With PBEsol + dilute-defect thermodynamics with r²SCAN vibrations, we obtain for Ir vacancy in IrAl in Pm-3m (remark: the same calculation in r2SCAN missed its lab check on diffusion in compounds; pairs of vacancies form at almost no cost in this crystal) a log10 of the equilibrium concentration per lattice site at 400 °C (stoichiometric crystal) of -3.1, a log10 of the equilibrium concentration per lattice site at 400 °C (0.2 at.% excess Al) of -2.4 and a log10 of the equilibrium concentration per lattice site at 400 °C (0.2 at.% excess Ir) of -3.7. With PBEsol + dilute-defect thermodynamics with r²SCAN vibrations, we obtain for Os on Al's site in Os2Al3 in I4/mmm (site of multiplicity 2 and symmetry 4/mmm) (remark: not checked against measurements; uses lower magnetic states in which it wasn't relaxed) a log10 of the equilibrium concentration per lattice site at 400 °C (stoichiometric crystal) of -11.0, a log10 of the equilibrium concentration per lattice site at 400 °C (0.2 at.% excess Al) of -19.4 and a log10 of the equilibrium concentration per lattice site at 400 °C (0.2 at.% excess Os) of -2.7. With PBEsol + dilute-defect thermodynamics with r²SCAN vibrations, we obtain for the Si_Zr defect in zirconium disilicide in Cmcm (remark: not checked against measurements) a log10 of the equilibrium concentration per lattice site at 400 °C (stoichiometric crystal) of -12.4, a log10 of the equilibrium concentration per lattice site at 400 °C (0.2 at.% excess Si) of -2.8 and a log10 of the equilibrium concentration per lattice site at 400 °C (0.2 at.% excess Zr) of -33.2. Calculations on the Si_i defect in dipalladium silicide in P-62m (Si-Si dumbbell on Si's site, oriented about ⟨001⟩) with r²SCAN + dilute-defect thermodynamics with r²SCAN vibrations (remark: not checked against measurements; the vibrations may not be converged with the k-points; the crystal distorts easily, so it may depend on the cell; may be far off, as the crystal is nearly unstable; may depend on the cell's size) yield a log10 of the equilibrium concentration per lattice site at 400 °C (stoichiometric crystal) of -9.2, a log10 of the equilibrium concentration per lattice site at 400 °C (0.2 at.% excess Pd) of -15.0 and a log10 of the equilibrium concentration per lattice site at 400 °C (0.2 at.% excess Si) of -2.5. Calculations on the V_Al defect in copper dialuminide in I4/mcm with PBEsol + dilute-defect thermodynamics with r²SCAN vibrations (remark: the same calculation in r2SCAN missed its lab check on diffusion in compounds) yield a log10 of the equilibrium concentration per lattice site at 400 °C (stoichiometric crystal) of -9.5, a log10 of the equilibrium concentration per lattice site at 400 °C (0.2 at.% excess Al) of -10.2 and a log10 of the equilibrium concentration per lattice site at 400 °C (0.2 at.% excess Cu) of -8.8. Calculations on Al vacancy in Pt2Al3 in P-3m1 (site of multiplicity 1 and symmetry -3m.) with PBEsol + dilute-defect thermodynamics with r²SCAN vibrations (remark: the same calculation in r2SCAN missed its lab check on diffusion in compounds) yield a log10 of the equilibrium concentration per lattice site at 400 °C (stoichiometric crystal) of -14.3, a log10 of the equilibrium concentration per lattice site at 400 °C (0.2 at.% excess Al) of -18.0 and a log10 of the equilibrium concentration per lattice site at 400 °C (0.2 at.% excess Pt) of -10.1. With PBEsol + dilute-defect thermodynamics with r²SCAN vibrations, we obtain for the Hf_Al defect in Al-Hf compound Al3Hf in I4/mmm (site of multiplicity 4 and symmetry -4m2, D022 structure) (remark: not checked against measurements) a log10 of the equilibrium concentration per lattice site at 400 °C (stoichiometric crystal) of -11.9, a log10 of the equilibrium concentration per lattice site at 400 °C (0.2 at.% excess Al) of -22.0 and a log10 of the equilibrium concentration per lattice site at 400 °C (0.2 at.% excess Hf) of -5.7. Calculations on Al vacancy in Re2Al in I4/mmm with r²SCAN + dilute-defect thermodynamics with r²SCAN vibrations (remark: this method missed its lab check on diffusion in compounds) yield a log10 of the equilibrium concentration per lattice site at 400 °C (stoichiometric crystal) of -21.0, a log10 of the equilibrium concentration per lattice site at 400 °C (0.2 at.% excess Al) of -25.8 and a log10 of the equilibrium concentration per lattice site at 400 °C (0.2 at.% excess Re) of -16.2. With RPBE + dilute-defect thermodynamics with r²SCAN vibrations, we obtain for the V_Rh defect in rhodium monosilicide in Pnma (remark: the same calculation in r2SCAN missed its lab check on diffusion in compounds) a log10 of the equilibrium concentration per lattice site at 400 °C (stoichiometric crystal) of -14.1, a log10 of the equilibrium concentration per lattice site at 400 °C (0.2 at.% excess Rh) of -23.0 and a log10 of the equilibrium concentration per lattice site at 400 °C (0.2 at.% excess Si) of -6.3. Calculations on the Si_Ni defect in trinickel silicide in Pm-3m with RPBE + dilute-defect thermodynamics with r²SCAN vibrations (remark: not checked against measurements; uses lower magnetic states in which it wasn't relaxed) yield a log10 of the equilibrium concentration per lattice site at 400 °C (stoichiometric crystal) of -7.3, a log10 of the equilibrium concentration per lattice site at 400 °C (0.2 at.% excess Ni) of -11.9 and a log10 of the equilibrium concentration per lattice site at 400 °C (0.2 at.% excess Si) of -2.7. With PBEsol + dilute-defect thermodynamics with r²SCAN vibrations, we obtain for the Ru_i defect in ruthenium silicide Ru2Si in Pnma (Ru-Ru dumbbell on Ru's site, oriented about ⟨010⟩) (remark: not checked against measurements) a log10 of the equilibrium concentration per lattice site at 400 °C (stoichiometric crystal) of -30.5, a log10 of the equilibrium concentration per lattice site at 400 °C (0.2 at.% excess Ru) of -29.0 and a log10 of the equilibrium concentration per lattice site at 400 °C (0.2 at.% excess Si) of -32.1. Calculations on the Al_i defect in Mo-Al compound Mo3Al in Pm-3n (in an open site, not as a dumbbell, lowest such form found) with PBEsol + dilute-defect thermodynamics with r²SCAN vibrations (remark: not checked against measurements) yield a log10 of the equilibrium concentration per lattice site at 400 °C (stoichiometric crystal) of -48.8, a log10 of the equilibrium concentration per lattice site at 400 °C (0.2 at.% excess Al) of -43.8 and a log10 of the equilibrium concentration per lattice site at 400 °C (0.2 at.% excess Mo) of -53.7. Calculations on Al vacancy in Al3Ni in Pnma (site of multiplicity 4 and symmetry .m.) with PBEsol + dilute-defect thermodynamics with r²SCAN vibrations (remark: the same calculation in r2SCAN missed its lab check on diffusion in compounds) yield a log10 of the equilibrium concentration per lattice site at 400 °C (stoichiometric crystal) of -11.4, a log10 of the equilibrium concentration per lattice site at 400 °C (0.2 at.% excess Al) of -12.9 and a log10 of the equilibrium concentration per lattice site at 400 °C (0.2 at.% excess Ni) of -10.2. Calculations on antisite–interstitial pair (Al_Cu + Cu_i) in Cu-Al compound Cu3Al in Pmmn (lowest such form found, with the a axis shorter than b) with PBEsol + dilute-defect thermodynamics with r²SCAN vibrations (remark: not checked against measurements) yield a log10 of the equilibrium concentration per lattice site at 400 °C (stoichiometric crystal) of -21.5, a log10 of the equilibrium concentration per lattice site at 400 °C (0.2 at.% excess Al) of -21.0 and a log10 of the equilibrium concentration per lattice site at 400 °C (0.2 at.% excess Cu) of -21.9. With r²SCAN + dilute-defect thermodynamics with r²SCAN vibrations, we obtain for the Ru_Si defect in ruthenium monosilicide in Pm-3m (remark: not checked against measurements) a log10 of the equilibrium concentration per lattice site at 400 °C (stoichiometric crystal) of -30.5, a log10 of the equilibrium concentration per lattice site at 400 °C (0.2 at.% excess Ru) of -29.6 and a log10 of the equilibrium concentration per lattice site at 400 °C (0.2 at.% excess Si) of -31.4. Calculations on the V_Ni defect in nickel disilicide in Fm-3m with r²SCAN + dilute-defect thermodynamics with r²SCAN vibrations (remark: this method missed its lab check on diffusion in compounds; which defect holds an off-stoichiometry is unsure) yield a log10 of the equilibrium concentration per lattice site at 400 °C (stoichiometric crystal) of -4.8, a log10 of the equilibrium concentration per lattice site at 400 °C (0.2 at.% excess Ni) of -7.9 and a log10 of the equilibrium concentration per lattice site at 400 °C (0.2 at.% excess Si) of -2.6.